{"compound": "zinc-blende MgSe", "system": "-2.25% (110) biaxial strain", "method": "PBE0", "calculated bandgap [eV]": 4.3, "measured": "unstrained MgSe (zinc blende, F-43m): band gap = 4.05 eV (300 K)"}
{"compound": "WTi₃N₄", "space_group": "No. 35", "method": "DFT (PBEsol)", "calculated bandgap [eV]": 0.0}
{"compound": "BeTe", "space_group": "F-43m", "method": "DFT (r2SCAN)", "average volume per atom [Å³/atom]": 23}
{"compound": "cubic BaFeO₃", "space_group": "No. 221", "method": "hybrid DFT (HSE06)", "DOS near E_F (about ±0.2 eV) [states/eV per atom]": 0.089, "near-E_F spin polarization [%]": 100, "maximum spin magnetic moment on a single atom [μB]": 3.719}